First-principles data

Q: What does harmonic transition-state theory on rev-vdW-DF2 give for the reaction Mo(CH2CHCH2)Cp(CO)2* → Mo(CH2CHCH2)Cp(CO)* + CO* on Mo(321) precovered with 10.8 H per nm² (supercell area of 1.67 nm²) (remark: this method missed its lab check on clean surfaces' barriers; the saddle has no imaginary mode on a rigid slab; may be too fast, as any rise to the separated fragments isn't counted)?
A: The log10 of the reactive sticking coefficient at 300 °C, neglecting site blocking by the layer is 0.0.

Q: What does harmonic transition-state theory on rev-vdW-DF2 give for the elementary step RuCl4* → RuCl3* + Cl* on the Al-terminated (100) surface of RuAl at a preadsorbed Al coverage of 14.9 nm⁻² (supercell area of 1.07 nm²) (remark: this method missed its lab check on clean surfaces' barriers; the saddle has no imaginary mode on a rigid slab; the layer is metastable; the saddle is mainly another motion than the bond's breaking; may be too fast, as any rise to the separated fragments isn't counted)?
A: The log10 of the reactive sticking probability at 300 °C is 0.0.

Q: What does harmonic transition-state theory on optB88-vdW//rev-vdW-DF2 give for AlCl3* dissociation to AlCl2* and Cl* on the Al/Rh-terminated RhAl(110) surface at a preadsorbed F coverage of 11.9 nm⁻² (supercell area of 1.01 nm²) (remark: the same calculation in rev-vdW-DF2 missed its lab check on clean surfaces' barriers; the surface itself rearranges; counts from the reactant's rearranged layer; may include a further rebuilding of the surface; any barrier to entering the layer is left out; may be too fast, as any rise to the separated fragments isn't counted)?
A: The log10 of the reactive sticking coefficient at 300 °C, neglecting site blocking by the layer is 0.0.

Task: estimate the harmonic transition-state theory on r²SCAN+rVV10//rev-vdW-DF2 result for the elementary step (CH3)2NNH2* ⟶ CH3N(CH2)NH2* + H* on a Rh(111) surface precovered with hexafluoroacetylacetonate at 1.3 nm⁻² (1.57 nm² cell, hfac: hexafluoroacetylacetonate) (remark: the same calculation in rev-vdW-DF2 missed its lab check on clean surfaces' barriers; any barrier to entering the layer is left out; the slab's lower magnetic state isn't used; may be too fast, as any rise to the separated fragments isn't counted).
Answer: log10 of the reactive sticking coefficient at 300 °C, neglecting site blocking by the layer 0.0

Q: What does harmonic transition-state theory on r²SCAN+rVV10//rev-vdW-DF2 give for the reaction Ru(PhEt)(chd)* → Ru(PhEt)* + chd* on Ru(10-15) precovered with 11.8 H per nm² (1.69 nm² cell, PhEt: ethylbenzene, chd: 1,3-cyclohexadiene) (remark: the same calculation in rev-vdW-DF2 missed its lab check on clean surfaces' barriers; the barrier may be far too high, as the top wasn't joined to the reactant; any barrier to entering the layer is left out; no saddle, as the path falls straight to the products; may be too fast, as any rise to the separated fragments isn't counted)?
A: The log10 of the reactive sticking coefficient at 300 °C, neglecting site blocking by the layer is 0.0.

Task: estimate the harmonic transition-state theory on rev-vdW-DF2 result for Br loss from WBr5* to give WBr4* and Br* on the Si-terminated (112) facet of tetragonal-phase WSi2 already carrying 6.4 Cl adatoms per nm² (supercell area of 1.24 nm²) (remark: this method missed its lab check on clean surfaces' barriers; the layer has a lower arrangement that the search missed; the surface itself rearranges; the layer rearranges into a higher form than its reference, and a lower one may exist; may include a further rebuilding of the surface; any barrier to entering the layer is left out; may be too fast, as any rise to the separated fragments isn't counted).
Answer: log10 of the reactive sticking coefficient at 300 °C, neglecting site blocking by the layer -1.6

Task: estimate the harmonic transition-state theory on RPBE//rev-vdW-DF2 result for the reaction Ir(cod)(Cp)* → Ir(cyclo[CCHCHCHCH])(cod)* + H* on Ir(211) precovered with 7.7 NH per nm² (1.82 nm² cell, cod: 1,5-cyclooctadiene) (remark: any barrier to entering the layer is left out; may be too fast, as any rise to the separated fragments isn't counted).
Answer: log10 of the reactive sticking coefficient at 300 °C, neglecting site blocking by the layer -28.8

Task: estimate the harmonic transition-state theory on optB88-vdW//rev-vdW-DF2 result for the reaction Si2H6* → 2 SiH3* on Ni/Si-terminated NiSi(111) precovered with 1.9 Me-amd per nm² (1.54 nm² cell, Me-amd: N,N'-dimethylacetamidinate) (remark: the same calculation in rev-vdW-DF2 missed its lab check on clean surfaces' barriers; the search may have missed a lower arrangement of the layer; the barrier may be far too high, as the top wasn't joined to the reactant; getting through the layer probably has a higher barrier; no saddle, as the path falls straight to the products).
Answer: log10 of the reactive sticking coefficient at 300 °C, neglecting site blocking by the layer -5.7

Q: What does harmonic transition-state theory on RPBE//rev-vdW-DF2 give for the reaction Al(hfac)I2* → AlI2* + hfac* on Al/Cu-terminated θ-CuAl2(101) (hfac: hexafluoroacetylacetonate) (remark: DFT didn't follow the whole path)?
A: The log10 of the reactive sticking probability at 300 °C is -11.8.

Task: estimate the harmonic transition-state theory on rev-vdW-DF2 result for the dissociation of adsorbed SiHCl3 into adsorbed SiCl3 and H on the F-covered, Si-terminated TaSi2(10-12) surface (15.7 F nm⁻²) (supercell area of 1.53 nm²) (remark: this method missed its lab check on clean surfaces' barriers; the layer has a lower arrangement that the search missed; the surface itself rearranges; counts from the reactant's rearranged layer; the top may be too high, as its layer is in a higher form than the reactant's; the search may have missed a lower arrangement of the layer; may include a further rebuilding of the surface; may be too fast, as any rise to the separated fragments isn't counted).
Answer: log10 of the reactive sticking coefficient at 300 °C, neglecting site blocking by the layer -18.3

Q: What does harmonic transition-state theory on optB88-vdW//rev-vdW-DF2 give for the dissociation of adsorbed MoOCl4 into adsorbed MoOCl3 and Cl on the H-covered, Si-terminated Mo3Si(110) surface (14.8 H nm⁻²) (supercell area of 1.35 nm²) (remark: the same calculation in rev-vdW-DF2 missed its lab check on clean surfaces' barriers; the saddle has no imaginary mode on a rigid slab; the layer rearranges into a higher form than its reference, and a lower one may exist; any barrier to entering the layer is left out; may be too fast, as any rise to the separated fragments isn't counted)?
A: The log10 of the reactive sticking coefficient at 300 °C, neglecting site blocking by the layer is 0.0.

Task: estimate the harmonic transition-state theory on r²SCAN+rVV10//rev-vdW-DF2 result for the fragmentation of adsorbed TiBr4 into adsorbed TiBr3 and one bromine adatom on the Si-terminated (111) face of C54 TiSi2 precovered with iodine at an areal density of 5.9 atoms/nm² (supercell area of 1.36 nm²) (remark: the same calculation in rev-vdW-DF2 missed its lab check on clean surfaces' barriers; the layer has a lower arrangement that the search missed; the layer rearranges into a higher form than its reference, and a lower one may exist; any barrier to entering the layer is left out; only an estimate, as no saddle converged; may be too fast, as any rise to the separated fragments isn't counted).
Answer: log10 of the reactive sticking coefficient at 300 °C, neglecting site blocking by the layer -3.2

Task: estimate the harmonic transition-state theory on r²SCAN+rVV10//rev-vdW-DF2 result for the reaction Co(Me-amd)2* → Co(Me-amd)* + Me-amd* on Si-terminated CoSi2(111) precovered with 8.1 Cl per nm² (1.49 nm² cell, Me-amd: N,N'-dimethylacetamidinate) (remark: the same calculation in rev-vdW-DF2 missed its lab check on clean surfaces' barriers; the surface itself rearranges; the layer rearranges into a higher form than its reference, and a lower one may exist; only an estimate, as no saddle converged; may be too fast, as any rise to the separated fragments isn't counted; may be bound too weakly, as this method favours another spin).
Answer: log10 of the reactive sticking coefficient at 300 °C, neglecting site blocking by the layer -19.4

Task: estimate the harmonic transition-state theory on r²SCAN+rVV10//rev-vdW-DF2 result for the reaction Sc(Me-amd)3* → Sc(CH3NC(CH3)NCH2)(Me-amd)2* + H* on Al/Sc-terminated Al3Sc(111) precovered with 2.0 Me-amd per nm² (2.03 nm² cell, Me-amd: N,N'-dimethylacetamidinate) (remark: the same calculation in rev-vdW-DF2 missed its lab check on clean surfaces' barriers; the layer rearranges into a higher form than its reference, and a lower one may exist; any barrier to entering the layer is left out; may be too fast, as any rise to the separated fragments isn't counted).
Answer: log10 of the reactive sticking coefficient at 300 °C, neglecting site blocking by the layer -12.3

Task: estimate the harmonic transition-state theory on rev-vdW-DF2 result for the reaction Co(iPr-amd)2* → Co(CH3CH(CH2)NC(CH3)NCH(CH3)CH3)(iPr-amd)* + H* on Co/Si-terminated CoSi(100) precovered with 3.8 I per nm² (1.56 nm² cell, iPr-amd: N,N'-diisopropylacetamidinate) (remark: this method missed its lab check on clean surfaces' barriers; the barrier may be too high, as the path starts above the reactants' lowest state; the search may have missed a lower arrangement of the layer; any barrier to entering the layer is left out; may be too fast, as any rise to the separated fragments isn't counted).
Answer: log10 of the reactive sticking coefficient at 300 °C, neglecting site blocking by the layer 0.0

Q: What does harmonic transition-state theory on r²SCAN+rVV10//rev-vdW-DF2 give for Cl loss from MoCl5* to give MoCl4* and Cl* on the Si-terminated (112) facet of tetragonal-phase MoSi2 already carrying 5.6 I adatoms per nm² (supercell area of 1.24 nm²) (remark: the same calculation in rev-vdW-DF2 missed its lab check on clean surfaces' barriers; the surface itself rearranges; the layer rearranges into a higher form than its reference, and a lower one may exist; the search may have missed a lower arrangement of the layer; any barrier to entering the layer is left out)?
A: The log10 of the reactive sticking coefficient at 300 °C, neglecting site blocking by the layer is 0.0.